Calculated properties

Mn3CoNi4 (space group Cmmm, orthorhombic), (001) plane strained biaxially by -1.6% by MEAM (force field) (remark: doubtful: it relaxed to a cell whose proportions differ from the given one's by over 8%) → volume 11 Å³/atom